1. Ba3ClInSe4 [I4/mcm, tetragonal]: r²SCAN+rVV10 indium electric field gradient (Vzz) -4.13 ×10²¹ V/m², quadrupole asymmetry parameter for indium 0.00, magnitude of e²qQ/h at the In site 77.1 MHz, position of the highest-frequency peak in the indium NQR spectrum 12.9 MHz, selenium electric field gradient (Vzz) 16.8 ×10²¹ V/m², quadrupole asymmetry parameter for selenium 0.06
2. Bi6SiTe10 [R-3m, rhombohedral]: r²SCAN+rVV10 silicon electric field gradient (Vzz) 0.122 ×10²¹ V/m², quadrupole asymmetry parameter for silicon 0.00